{"compound": "tetragonal Hg₃Y₂Gd", "space_group": "P4/mmm", "method": "two-component LDA", "positron lifetime in the defect-free lattice [ps]": 175}
{"compound": "cubic HgZr₃", "space_group": "Pm3̄m", "method": "two-component LDA", "positron lifetime in the defect-free lattice [ps]": 145}